| Crystal | Symmetry | Theory | Magnetization M [μB per atom] |
|---|---|---|---|
| Pd$_{2}$HfIn | No. 225 | revTPSS | 0.0 |